DFT results

Crystal	Symmetry	Functional	K0 [GPa]	measured
CN2Rb2	No. 12	DFT (r2SCAN)	30	-
Dy2RhAl4Si2 (dysprosium rhodium aluminum silicide)	No. 139	DFT (r2SCAN)	103	-
AgZn2AlSe4 (silver zinc aluminum selenide)	No. 82	DFT (r2SCAN)	63	-
Hg-1223 (Ba2Ca2Cu3HgO8)	-	DFT (r2SCAN)	97	Ba2Ca2Cu3HgO8 (Hg-1223, P4/mmm): bulk modulus 92.6 GPa (optimally doped)